crystal  symmetry  case  theory  remark  result  experimental value
HfTi5N6  P-1  -  DFT (r2SCAN)  -  length of lattice vector a 3.036 Å; lattice parameter b 6.067 Å; c 6.798 Å; ρ 7.016 g/cm³; avg. NN distance rNN 2.099 Å; minimum distance from Hf to its nearest neighbors 2.175 Å  -
ordered Sn0.5Ge0.3Si0.2  Cm  biaxially strained by +1% in the (001) plane  PET-OMat-S (machine-learned potential)  -  E(ε) − E(0) 1.685 meV atom⁻¹; mean in-plane stress σ∥ (positive = tensile) 0.904 GPa  -
intermetallic Ag7CuNi4Sn4  Pm  biaxially strained by -2% in the (010) plane  DFT (LDA)  -  calculated band gap Eg 0.00 eV  -
intermetallic AuInAl  F-43m  -  SevenNet-0 (machine-learned potential)  -  polycrystalline longitudinal sound velocity 3.209 km/s; aggregate shear-wave velocity VS 1.033 km/s; θD from elastic constants 125.4 K  -
ordered Sc0.5In0.5N  P4/mmm  -  WC  -  me* 0.10 m_0  -
Ge3Si7  Cm  -2% biaxial strain in the (100) plane  DFT (LDA)  doubtful: the gap is so narrow that the bands may be inverted  harmonic average of the effective mass of holes over crystal directions 0.176 m_0  -
PbSi3C2Ge2  Pm  -  DFT-PBEsol  -  volume 17.0 A^3/atom  -
wurtzite Si0.5Ge0.5  -  -1.2% [0001] uniaxial strain  HSE03  -  calculated direct gap Eg,dir 0.729 eV  -
magnesium aluminum nitride Mg3Al2N4  C2/c  +1.5% [001] uniaxial strain  PBE0  -  calculated direct gap Eg,dir 4.538 eV  -
potassium lanthanum hafnium oxide KLaHf2O6  P4/mmm  under an applied pressure of 1.5 GPa  HSE06@PBE  -  calculated band gap Eg 5.26 eV  -
wurtzite cadmium selenide  P63mc  -  DFT (r2SCAN)  -  C33 81.66 GPa; C44 12.89 GPa; Poisson's ratio νH in the Hill approximation 0.368; polycrystalline longitudinal sound velocity 3.608 km/s; aggregate shear-wave velocity VS 1.647 km/s; θD from elastic constants 179.9 K  C33 = 83.6 GPa (hexagonal), C44 = 13 GPa (hexagonal, 298 K, ultrasound), Poisson's ratio = 0.37, longitudinal speed of sound = 3.57 km/s (single crystal, low temperature, resonant Brillouin scattering), transverse speed of sound = 1.54 km/s (300 K), Debye temperature = 180 K
Ti2CSi  R-3m  at 2 GPa  DFT-PBEsol  -  density of states N(E) averaged over approximately EF ± 0.2 eV 0.461 states/eV per atom; Fermi-surface average of vF 3.963 10⁵ m/s  -
niobium tungsten oxide Nb3WO8  C2/m  -0.75% [010] uniaxial strain  DFT-PBE  doubtful: the average over energy may be far from the value at the Fermi level itself, and can even change the other way  density of states N(E) averaged over approximately EF ± 0.4 eV 0.450 states/eV per atom  -
NbWMo6  Pmmm  -  DFT-PBEsol  -  density of states N(E) averaged over approximately EF ± 0.2 eV 0.510 states/eV per atom  -
magnesium tin zinc oxide Mg2SnZnO4  I4mm  under an applied pressure of 6 GPa  AM05  -  calculated direct gap Eg,dir 2.420 eV  -
ordered Si0.5Ge0.25Sn0.25  R3m  biaxially strained by +1.5% in the (10-10) plane  DFT-PBE  -  density of states N(E) averaged over approximately EF ± 0.2 eV 0.065 states/eV per atom; E(ε) − E(0) 4.406 meV atom⁻¹; mean in-plane stress σ∥ (positive = tensile) 1.899 GPa  -